According to r²SCAN, a Zn atom (bonded to 3 O; 3.63 Å from the defect) at interstitial H (charge +1; as a hydroxyl; nearest metals Ga at 2.4 Å, In at 2.5 Å, Zn at 2.6 Å, Zn at 2.7 Å and In at 3.2 Å) in amorphous multicomponent oxide with In, Ga and Zn cations in a mole ratio of 2:1:3 (remark: such values missed their lab check; a learned potential made the glass; includes a lasting rearrangement of the glass) has a quadrupole coupling C_Q of ⁶⁷Zn of 51.1 MHz and a field-gradient asymmetry η of 0.73.
According to HSE06 on r2SCAN geometries, a Zn atom (bonded to 5 O at 2.03 to 2.12 Å) in amorphous multicomponent oxide with In, Ga and Zn cations in a mole ratio of 5:1:3 (defect-free, quenched sample 5) (remark: such values missed their lab check; a learned potential made the glass) has a quadrupole coupling C_Q of ⁶⁷Zn of 16.4 MHz.